r2SCAN ΔSCF on r2SCAN+rVV10 geometries predicts that an F atom (bonded to 2 Hf of the surface; one of 2 alike) of reacted XeF2 (split into Xe (on Hf) and 2 × F (on Hf)) on bare, unpassivated (001) surface of the monoclinic polymorph of HfO₂ (coverage 0.95 per nm²) (remark: not checked against measurements; the surface is metastable, as it has a lower form; other products may be lower) has a ΔBE(F 1s) vs. F bonded to Xe in XeF₂(g) of -1.00 eV, a F 1s CLS in the initial-state approximation, relative to F bonded to Xe in isolated XeF₂ molecules of -0.06 eV and a final-state effect on the F 1s core-electron binding energy shift from F bonded to Xe in gaseous XeF₂ of -0.94 eV.

PBEsol ΔSCF on r2SCAN+rVV10 geometries gives an F atom (bonded to C of the surface) of reacted F2 (split into CH3F (with CH3 from the slab, with no bond to the surface) and F (on Si)) on CH₃/Si(111) (1 ML, atop) (coverage 0.87 per nm²) (remark: not checked against measurements; other products may be lower) a ΔBE(F 1s) vs. F bonded to F in F₂(g) of -5.60 eV.

r2SCAN ΔSCF on r2SCAN+rVV10 geometries predicts that an F atom (bonded to 3 La of the surface) of reacted F2 (split into 2 × F (on La)) on hydroxylated hexagonal La₂O₃(0001) surface at a coverage of 10.0 OH nm⁻² (coverage 0.83 per nm²) (remark: not checked against measurements; one of several forms of this termination; the surface is metastable, as it has a lower form; other products may be lower; a little less sure, as it converged slowly) has a ΔBE(F 1s) vs. F bonded to F in F₂(g) of -9.26 eV and a screening contribution to the F 1s binding energy shift vs. F bonded to F in gaseous F₂ of -3.11 eV.

r2SCAN ΔSCF predicts that the F–N complex (F_{O}–N_{O}) in alpha-SnO (charge 0, atom: F with 4 Sn at 2.30 to 2.44 Å, 3 O at 2.57 to 2.64 Å and 1 N at 2.75 Å, part of the defect) (remark: such values missed their lab check, which had only other elements) has a F 1s core-level binding energy shift relative to substitutional F on the O site in charge state +1 of -0.25 eV, an initial-state F 1s binding-energy shift with respect to the F_O defect with charge +1 of -0.26 eV and a final-state contribution to the F 1s core-level shift relative to F on the O site in charge state +1 of 0.01 eV.

PBEsol ΔSCF on r2SCAN+rVV10 geometries predicts that an F atom (bonded to Al and Ru of the surface; one of 3 alike) of reacted hexafluorobutadiene (split into 3 × F (on Al and Ru) and C4F3 (on Al and Ru)) on bare, unpassivated (110) RuAl (coverage 1.00 per nm²) (remark: not checked against measurements; other products may be lower) has a ΔE_B(F 1s) + Φ(adsorbate-free surface), relative to the average over 6 F bonded to C in gaseous C₄F₆ of -5.35 eV.

PBEsol ΔSCF on r2SCAN+rVV10 geometries gives an F atom (bonded to C; F-C 1.37 Å) of intact adsorbed hexafluorobutadiene on bare, unpassivated (100) MgO (coverage 0.71 per nm²) (remark: not checked against measurements; at best metastable, as a reacted form is lower) a F 1s core-electron binding energy shift (ΔCEBE) from F attached to C by a bond of 1.35 Å in gaseous C₄F₆ of -2.78 eV.

HSE06 ΔSCF on r2SCAN+rVV10 geometries predicts that an F atom (in F5Mo; bonded to Mo; F-Mo 1.85 Å; one of 2 alike) of reacted MoF6 (split into F5MoO (with O from the slab, on Zn) and F (on Zn)) on pristine (10-10)-oriented slab of wurtzite-phase ZnO (coverage 0.75 per nm²) (remark: not checked against measurements; other products may be lower; less sure, as electrons probably drifted into a level that the hole pulls down) has a ΔBE(F 1s) vs. F bonded to Mo in MoF₆(g) of -2.62 eV.

PBEsol ΔSCF on r2SCAN+rVV10 geometries gives an F atom (bonded to S; F-S 1.65 Å; one of 2 alike) of intact adsorbed SF4 on p(2×2)-O/Ir(111) (0.25 ML, fcc hollow) (coverage 0.98 per nm²) (remark: not checked against measurements; at best metastable, as a reacted form is lower) a ΔE_B(F 1s) + Φ(adsorbate-free surface), relative to gaseous SF₄ F bonded to S at 1.66 Å of -2.29 eV.

PBEsol ΔSCF on r2SCAN+rVV10 geometries gives an F atom (bonded to W; F-W 1.84 Å; one of 2 alike) of intact adsorbed WF6 on clean (111) surface of aluminum (coverage 0.91 per nm²) (remark: not checked against measurements; partly dissociated, with a bond stretched by over 18%; at best metastable, as a reacted form is lower) a F 1s BE shift (after adding the work function of the surface without adsorbates, reference: F attached to W in WF₆ vapor) of -4.55 eV.

PBEsol ΔSCF on r2SCAN+rVV10 geometries predicts that an F atom (bonded to As of the surface) of reacted XeF2 (split into Xe (with no bond to the surface), F (on Ga) and F (on As)) on bare GaAs(110) (coverage 0.74 per nm²) (remark: not checked against measurements; other products may be lower) has a ΔBE(F 1s) vs. F bonded to Xe in XeF₂(g) of -2.16 eV.

r2SCAN ΔSCF on r2SCAN+rVV10 geometries gives an F atom (in ClF, which has no bond to the surface; bonded to Cl; accepting an H bond from O) of reacted ClF3 (split into ClF (with no bond to the surface) and 2 × F (on Ge)) on Ge(100)-(2×1), with one OH and one H on each dimer, and every OH on the same side of the row (coverage 0.78 per nm²) (remark: not checked against measurements; other products may be lower; less sure, as electrons probably drifted into a level that the hole pulls down; a charge-transfer final state, so the main line may lie higher) a core-level F 1s binding-energy shift relative to F bonded to Cl in gaseous ClF₃, a mean over 3 such atoms of -3.62 eV and a final-state relaxation contribution to the F 1s core-level binding-energy shift vs. gaseous ClF₃ (F bonded to Cl, mean over 3 such atoms) of -3.23 eV.

HSE06 ΔSCF on r2SCAN+rVV10 geometries gives an F atom (bonded to Mo; F-Mo 1.84 Å; one of 2 alike) of intact adsorbed MoF6 on hydroxylated (001) surface of anatase TiO₂ with 4.7 terminal OH groups per nm² (coverage 0.78 per nm²) (remark: not checked against measurements; the real surface's full reconstruction is left out; at best metastable, as a reacted form is lower; less sure, as electrons probably drifted into a level that the hole pulls down) a ΔBE(F 1s) vs. F bonded to Mo in MoF₆(g) of -2.60 eV.

PBEsol ΔSCF on r2SCAN+rVV10 geometries predicts that an F atom (in F3Si; bonded to Si; one of 3 alike) of reacted SiF4 (split into F3Si (on O) and F (on In)) on bare bixbyite In2O3(111) (coverage 0.56 per nm²) (remark: not checked against measurements; other products may be lower) has a ΔBE(F 1s) vs. F bonded to Si in SiF₄(g) of -2.40 eV.

r2SCAN ΔSCF on r2SCAN+rVV10 geometries predicts that an F atom (in HF, which has no bond to the surface; bonded to H; donating an H bond to O) of reacted hexafluorobutadiene (split into C4HF5 (with H from the slab, with no bond to the surface) and HF (with H from the slab, with no bond to the surface)) on TiN(111) slab capped by a complete O plane in place of the next N plane, with one O–H bond per three capping O atoms (coverage 1.08 per nm²) (remark: not checked against measurements; an idealized termination; other products may be lower) has a ΔE_B(F 1s) + Φ(adsorbate-free surface), relative to gaseous C₄F₆ F bonded to C at 1.35 Å of -4.82 eV, an initial-state part of the F 1s shift (relative to F bonded to C in gaseous C4F6, F-C 1.35 Å, after adding the adsorbate-free surface's work function) of -3.97 eV and a final-state (screening) part of the F 1s shift (relative to F bonded to C in gaseous C4F6, F-C 1.35 Å, after adding the adsorbate-free surface's work function) of -0.85 eV.

PBEsol ΔSCF on r2SCAN+rVV10 geometries predicts that an F atom (in C4F4; bonded to C; F-C 1.31 Å; one of 2 alike) of reacted hexafluorobutadiene (split into 2 × F (on Al) and C4F4 (on Al and Ni)) on bare NiAl(110) (coverage 1.08 per nm²) (remark: not checked against measurements; other products may be lower) has a ΔE_B(F 1s) + Φ(adsorbate-free surface), relative to gaseous C₄F₆ F bonded to C at 1.31 Å of -2.49 eV.

r2SCAN ΔSCF on r2SCAN+rVV10 geometries gives an F atom (bonded to P; one of 3 alike) of intact adsorbed PF3 on clean (111) surface of copper (coverage 1.14 per nm²) (remark: not checked against measurements) a F 1s BE shift (after adding the work function of the surface without adsorbates, reference: F attached to P in PF₃ vapor) of -2.10 eV, a F 1s BE shift, initial-state part (adsorbate-free surface WF added, reference: F bonded to P in gas-phase PF₃) of 0.58 eV and a F 1s BE shift due to final-state effects, referenced to F bound to P in PF₃ vapor (WF of the adsorbate-free surface added to the BE) of -2.68 eV.

HSE06 ΔSCF on r2SCAN+rVV10 geometries gives an F atom (in a molecule with no bond to the surface; bonded to I; F-I 1.83 Å) of intact adsorbed IF5 on α-cristobalite SiO₂(101) surface with 4.9 single silanol groups per nm² (coverage 0.61 per nm²) (remark: not checked against measurements; less sure, as electrons probably drifted into a level that the hole pulls down) a F 1s core-electron binding energy shift (ΔCEBE) from F attached to I by a bond of 1.83 Å in gaseous IF₅ of -1.16 eV.

HSE06 ΔSCF on r2SCAN+rVV10 geometries gives an F atom (in C5HF6O2; bonded to C; F-C 1.31 Å; one of 2 alike) of reacted hexafluoroacetylacetone (enol) (split into C5HF6O2 (on Ga and N) and H (on N)) on bare GaN(10-10) (coverage 1.01 per nm²) (remark: not checked against measurements; other products may be lower) a core-level F 1s binding-energy shift relative to F bonded to C in gaseous Hhfac, a mean over 3 such atoms of -0.98 eV.

r2SCAN ΔSCF gives the Al–F complex (Al_{Si}–F_{O}) in zircon-type ZrSiO₄ (charge 0, atom: F with 1 Al at 1.76 Å and 2 Zr at 2.21 to 2.44 Å, part of the defect) (remark: such values missed their lab check, which had only other elements) a F 1s core-level binding energy shift relative to substitutional F on the O site in charge state +1 of -1.13 eV, an initial-state F 1s binding-energy shift with respect to the F_O defect with charge +1 of -1.12 eV and a final-state contribution to the F 1s core-level shift relative to F on the O site in charge state +1 of -0.01 eV.

PBEsol ΔSCF on r2SCAN+rVV10 geometries gives an F atom (bonded to B, and to Zr of the surface; accepting an H bond from O; one of 2 alike) of intact adsorbed BF3 on (-111)-oriented monoclinic ZrO₂ after surface hydroxylation (4.5 × 10¹⁴ OH/cm² in bridging sites) (coverage 0.75 per nm²) (remark: not checked against measurements; a bond of the surface opens) a ΔBE(F 1s) vs. F bonded to B in BF₃(g) of -3.71 eV.

PBEsol ΔSCF on r2SCAN+rVV10 geometries predicts that an F atom (bonded to Ta; accepting an H bond from N; one of 5 alike) of intact adsorbed TaF5 on (0001)-oriented β-Si₃N₄ with surface concentrations of 6.0 × 10¹⁴ NH₂/cm² and 6.0 × 10¹⁴ NH/cm² (coverage 0.67 per nm²) (remark: not checked against measurements) has a core-level F 1s binding-energy shift relative to F bonded to Ta in gaseous TaF₅, a mean over 5 such atoms of -3.49 eV.

PBEsol ΔSCF on r2SCAN geometries predicts that F on O's site next to Ti on Hf's site in HfZrO4 (Pc) (polar orthorhombic phase, Hf and Zr in alternate (001) planes, charge +1, on the O site with 2 Hf at 2.04 to 2.13 Å and 1 Zr at 2.17 Å, atom: F with 1 Hf at 2.11 Å, 1 Zr at 2.27 Å, 1 Ti at 2.34 Å and 5 O at 2.45 to 2.71 Å, part of the defect) (remark: such values missed their lab check, which had only other elements) has a F 1s core-level binding energy shift relative to substitutional F on the O site in charge state +1 of -0.36 eV.

PBEsol ΔSCF on r2SCAN+rVV10 geometries gives an F atom (bonded to 2 Al of the surface; F-surface Al 1.90 to 1.91 Å) of reacted F2 (split into 2 × F (on Al)) on amorphous Al₂O₃ with 7.2 F atoms/nm² (coverage 0.90 per nm²) (remark: not checked against measurements; one small patch, and a learned potential made the glass; the surface is metastable, as it has a lower form; other products may be lower) a ΔBE(F 1s) vs. F bonded to F in F₂(g) of -5.22 eV.

HSE06 ΔSCF on r2SCAN+rVV10 geometries predicts that an F atom (in F5Mo; bonded to Mo; F-Mo 1.86 Å) of reacted MoF6 (split into F5Mo (on O and Y) and F (on Y)) on C-type (bixbyite) Y₂O₃(111) without adsorbates (coverage 0.52 per nm²) (remark: not checked against measurements; other products may be lower; less sure, as electrons probably drifted into a level that the hole pulls down) has a ΔBE(F 1s) vs. F bonded to Mo in MoF₆(g) of -3.37 eV.